Crystal  Case  Method  Remark  Result
RuCl(CO)* ⟶ Ru(CO)* + Cl* dissociation on the mixed Ru/Si-terminated (110) facet of RuSi (CsCl type)  -  harmonic transition-state theory on optB88-vdW//rev-vdW-DF2  the same calculation in rev-vdW-DF2 missed its lab check on barriers  log10 of the forward rate constant in s⁻¹ at 200 °C 3.6; log10 of the forward rate constant in s⁻¹ at 300 °C 5.2; log10 of the forward rate constant in s⁻¹ at 400 °C 6.4; base-10 logarithm of the per-site reverse rate constant in s⁻¹ at 300 °C and unit coverages 11.9
adsorbed O atom on Ru(0001) in the presence of preadsorbed ethylcyclopentadienyl (1.3 nm⁻²)  1.59 nm² cell  rev-vdW-DF2  -  smallest bond length between O of the adsorbate and Ru of the surface 1.99 Å
dissociative electron ionisation of an isolated NiOI molecule giving neutral NiI, O⁺ and 2 outgoing electrons  -  B2GP-PLYP-D3(BJ)//ωB97X-D3(BJ)  not checked against measurements; the double hybrid and the other functionals disagree  thermochemical onset at 0 K 15.98 eV
H-passivated diamond(111) with a single H on each top-layer C  band of the bend of CH bonded to three C (2 modes per cell) at the reacting site before the step C-H* + HfCl4 → C-HfCl3* + HCl, 0.9 nm² cell  rev-vdW-DF2  -  intensity-weighted ⟨ν̃_harm⟩ 1230 cm⁻¹